Formula  Symmetry  Case  Method  Remark  Surface formation energy [J/m2]
Y3GeTe2(010) surface  C2/m  19.0 Å thick layer  vdW-DF3-opt1  doubtful: it includes the strain energy of another functional's geometry  1.47